When a S_{Br} center (site 1 of 2) in SbBrCl3 [P1, triclinic] (1/6 substitution) is calculated with r2SCAN, the net spin moment of the cell is 1 μB and the largest spin moment on one atom is 0.651 μB.